crystal, symmetry, case, theory, remark, "hole-capture cross section of the -1 charge state at room temperature, direct multiphonon process [cm²]"
CuAu-I ordered InGaAs2, P-4m2, "Ag on Ga's site, net spin 0 μB at charge 0 and 1 μB at charge -1", r²SCAN + one-dimensional multiphonon theory with HSE06 coupling, "the spin is unsure; from an extrapolated curve; other routes probably dominate; depends on where the coupling is taken; such values missed their lab check badly, and real capture can be far faster", 2e-16